Compound, Space group, System, Method, Remark, Specific surface energy [J m-2]
ZrNbMn2(110), P4/mmm, 6.5 Å thin film, PBEsol, -, 2.43
c-boron monophosphide(110), -, 9.6 Å thin film, LDA, doubtful: it includes the strain energy of another functional's geometry, 2.34